Calculated properties

| compound | case | functional | remark | log10 of the rate constant in s⁻¹ for passage from the adsorbed state through the TS at 25 °C | log10 of the rate constant in s⁻¹ for passage from the adsorbed state through the TS at 250 °C | log10 of the rate constant in s⁻¹ for passage from the adsorbed state through the TS at 600 °C |
|---|---|---|---|---|---|---|
| hydroxylated α-cristobalite SiO₂(101) (4.9 OH/nm², single silanols) | etch step (*NH)SiF2(CH3) + HF(g) + NH3(g) → *NH2 + NH3(g) + SiF3(CH3)(g) (HF breaking the last Si-N back bond, with NH3 as the proton's relay), 1.63 nm² slab model | transition-state theory on HSE06-D3(BJ)//r2SCAN+rVV10 with a ωB97M-V cluster correction | r2SCAN+rVV10 missed its lab check on barriers; a lower path may exist; a proton is already shared or passed in the adsorbed state; the products lie above the transition state | 5.2 | 8.8 | 10.7 |